crystal & space group & theory & result \\
\hline
monoclinic Np2ScBa3O9 & #8 & r2SCAN+U & number of electrons in occupied 5f states per Np atom 3.7; centroid of the occupied Np 5f PDOS (E_VBM = 0) -1.49 eV; number of electrons in occupied 2p states per O atom 4.9; centroid of the occupied O 2p PDOS (E_VBM = 0) -3.23 eV \\
triclinic C7H10CuN2O6 & #2 & r2SCAN+rVV10 & number of electrons in occupied 2p states per C atom 2.4; centroid of the occupied C 2p PDOS (E_VBM = 0) -6.21 eV; number of electrons in occupied 2p states per O atom 4.7; centroid of the occupied O 2p PDOS (E_VBM = 0) -4.44 eV \\